Calculated properties

Crystal & Symmetry & Case & Functional & Remark & Result \\
\hline
five-coordinate site of ScF3(100) & - & ligand transfer F* + AlCl(CH3)2 → CH3* + AlFCl(CH3), which hands CH3 to a top Sc atom (originally bonded to 5 F; already with 2 CH3 in place of as many F), periodic surface cell, 1.62 nm² in area & r2SCAN+rVV10 & this method missed its lab check on barriers; a lower path may exist; other bonds change too; the product has a lower form & effective activation energy Ea,eff (largest uphill climb from any state to a later one, desorption included) 3.86 eV \\
amorphous In-Ga-Zn oxide (In:Ga:Zn = 2:1:3) & - & O atom (bonded to 2 In and 1 Zn; 3.67 Å from the defect) at interstitial H (charge -1; as H on metal; nearest metals Zn at 1.7 Å, In at 1.9 Å, Zn at 2.9 Å, Zn at 3.4 Å and Ga at 3.5 Å) & LAK on r2SCAN geometries & such values missed their lab check; a learned potential made the glass; usually not the lowest form at this charge; includes a lasting rearrangement of the glass & ¹⁷O quadrupole coupling constant (C_Q) -4.81 MHz \\
Sb-doped 2H-MoS2 (P63/mmc) with 1% of S sites substituted (3.7×10²⁰ cm⁻³) & - & layered bulk, neutral dopants in a periodic supercell, undoped r2SCAN+rVV10 lattice parameters, without SOC & r2SCAN on r2SCAN+rVV10 geometries & not checked against measurements & Ec(K) − E_CBM in the undoped host 0.064 eV; Δ(E_K − E_CBM) of the conduction valley at K on doping 0.017 eV \\
ZB indium phosphide & - & In antisite on the P site, charge +2, spin 1, about C3v symmetry, nucleus: In with 4 In at 2.85 to 3.34 Å, part of the defect and with the most spin & HSE06 hybrid DFT & the ground state is unsure; the isotropic part lacks core polarization & ¹¹⁵In isotropic hyperfine constant -284 MHz; ¹¹⁵In anisotropic HF coupling A_aniso (A∥ = A_iso + 2A_aniso) -83.8 MHz \\
amorphous In-Ga-Zn-O (In:Ga:Zn = 1:1:2) & - & Zn atom (bonded to 4 O; to 5 O without the defect; 2.56 Å from the defect) at an O vacancy holding two H (charge 0; as two H on metals; the missing O was bonded to 2 In and 2 Zn; nearest metals Zn at 1.8 Å, In at 2.2 Å, In at 2.4 Å, Zn at 2.6 Å and Ga at 3.3 Å) & r2SCAN meta-GGA & not checked against measurements; a learned potential made the glass; with the core hole its sign may differ & initial-state chemical shift of the Zn 1s binding energy from its mean in the defect-free film 0.66 eV; initial-state contribution to the Zn 1s binding energy shift, referenced to the same atom with no defect present 0.25 eV \\
V_O near the a-Y2O3/a-SiO2 interface & - & distance to interface 1 = 2.7 Å, in a-Y2O3, Y coordination number 4 & HSE06 hybrid DFT & one site in one model; the glass itself may hold the carrier; not converged with the cell's size; this method missed its lab check & Et − Ev (-1/-2), a-Y2O3 5.02 eV; trap level (-1/-2) below EC of a-Y2O3 0.13 eV; Et − Ev (-1/-2), a-SiO2 6.54 eV; trap level (-1/-2) below EC of a-SiO2 0.93 eV \\
B1 magnesium oxide & - & Hf substitutional on Mg, charge state +1, 1 unpaired electron, free-carrier scattering neglected, defect concentration 1 × 10²⁰ cm⁻³ & PBEsol (partly with r2SCAN force constants) + T-matrix and Boltzmann transport & the same calculation in r2SCAN missed its lab check on dopants that give free carriers; the defect's scattering is probably a little low; leaves out scattering by the defect's spin or reorientation; the force constants are rough; sensitive to a small gap between the defect's levels & κL (300 K, boundary MFP 20 nm) 15.5 W/m·K; κL (300 K, boundary MFP 100 nm) 21.9 W/m·K; κL (300 K, boundary MFP 1000 nm) 26.5 W/m·K \\
Re at the Ru(0001)/TiN(111) coincidence interface with Ti-terminated TiN & - & one impurity atom per 1.01 nm², near-coincidence match of 16:13 surface cells, in-plane rotation 13.9°, misfit accommodated by straining TiN 0.3% and 0.3% & GGA-PBEsol & not checked against measurements; an idealized interface, with no sites tried inside the TiN & minimum segregation energy over all sites, relative to a substitutional site in bulk Ru (negative if bound) -0.06 eV \\
ScAl7N8 & Cm, monoclinic & Au in an interstitial position, chemically ordered alloy & r2SCAN meta-GGA & - & QTAIM charge of the Au atom with the defect in the +3 charge state 0.57 e; QTAIM charge of the Au atom with the defect in the +1 charge state -0.22 e; QTAIM charge of the Au atom with the defect in the -1 charge state -1.14 e; QTAIM charge of the Au atom with the defect in the -2 charge state -1.53 e \\
amorphous In-Ga-Zn-O (In:Ga:Zn = 1:3:2) & - & O atom (bonded to 3 Ga; 2.18 Å from the defect) at interstitial H (charge -1; as a hydroxyl; nearest metals Ga at 2.4 Å, Zn at 2.4 Å, In at 2.7 Å, Ga at 3.0 Å and Ga at 3.0 Å) & LAK on r2SCAN geometries & such values missed their lab check; a learned potential made the glass; metals trap two of the electrons, and in HSE06 such forms are almost never as stable as charge +1 & ¹⁷O quadrupole coupling constant (C_Q) 4.64 MHz \\
diamond(111), with one H on each top C atom, after replacing 4.6 H per nm² by Cl & - & removal of one surface atom as CCl4(g), periodic surface cell, 0.88 nm² in area & rev-vdW-DF2//r2SCAN+rVV10 & not checked against measurements; an upper bound & energy required for removal at the least strongly held site found, any ligands being taken from the surface 11.77 eV \\
amorphous SiO2 with 4.1 × 10¹⁴ F atoms/cm² & - & etch step (*O)SiF3 + FNO(g) → *ONO + SiF4(g) (FNO breaking the last Si-O back bond; once the site has reacted with 2 HF), Si site with initial Si-F bond lengths of 1.56, 1.57 and 1.57 Å and Si-O of 1.60 Å, cleavage of the 1.60 Å bond, 1.45 nm² surface cell & transition-state theory on rev-vdW-DF2//r2SCAN+rVV10 & r2SCAN+rVV10 missed its lab check on barriers; a lower path may exist; one patch of a glass that a learned potential made; one site of one small amorphous model; the surface is metastable, as it has a lower form & log10 of the reaction rate per free site in s⁻¹ from the gas phase at 1 Torr and 25 °C -4.3; log10 of the reaction rate per free site in s⁻¹ from the gas phase at 1 Torr and 250 °C -2.4; log10 of the reaction rate per free site in s⁻¹ from the gas phase at 1 Torr and 600 °C -1.1; log10 of the elementary-step rate constant in s⁻¹ from the adsorbed state at T = 25 °C 0.3; log10 of the elementary-step rate constant in s⁻¹ from the adsorbed state at T = 250 °C 4.6; log10 of the elementary-step rate constant in s⁻¹ from the adsorbed state at T = 600 °C 6.9 \\
atomic Cl on the Mo/Si-terminated tetragonal MoSi2(110) surface & - & 1.9 Cl atoms/nm², most stable site & r2SCAN+rVV10 on rescaled rev-vdW-DF2 geometries & the same calculation in rev-vdW-DF2 missed its lab check on pure metals & E_ads of Cl vs. HCl(g) − ½ H2(g), negative if exothermic -1.43 eV \\
interstitial H near the interface of amorphous HfO2 on monolayer WS2 & - & 0.4 Å into the monolayer WS2 from interface 2, bonded to 1 O at charge +1, bonded to 1 Hf at charge -1, Fermi level at the VBM of monolayer WS2, against H2 molecules & HISS & one site in one model; not checked against measurements & ΔHf (q = 0) 1.94 eV; ΔHf (q = -1) 3.46 eV \\
Si0.5Ge0.5(100)-p(2×2) (clean, buckled dimers) & - & one impact of a neutral 50 eV Ar atom, incident normally, aimed 0.1 Å from the middle of the widest space between the top atoms, path passing Ge 2.9 Å below the top at 0.51 Å and Ge 4.3 Å below the top at 1.52 Å, slab at 0 K & r2SCAN molecular dynamics & not checked against measurements; the slab is thin for this impact; one trajectory, not a mean & reflected Ar kinetic energy 9.37 eV; retained energy fraction of reflected Ar 18.7 %; polar exit angle θf of scattered Ar, measured from the normal 17 deg; total scattering angle of reflected Ar with respect to the incident beam direction 163 deg \\
second transition state in the aqueous cleavage of the Si-O bond of SiF3-OAl(OH)3⁻ (a cluster model of a silicate of Al) by HF2⁻ & - & 3 further explicit waters, etchant at 1 mol/L, associative path; at this point: Si-O forms and H transfer & ωB97M-V/SMD//B3LYP-D4 & continuum solvation is poor at so high a charge & Si(central)–O(leaving) Wiberg index 0.65; IAO atomic charge at the Si centre 2.02 e; IAO partial charge of the leaving oxygen atom -0.99 e; Si-O Wiberg bond order (forming bond) 0.08 \\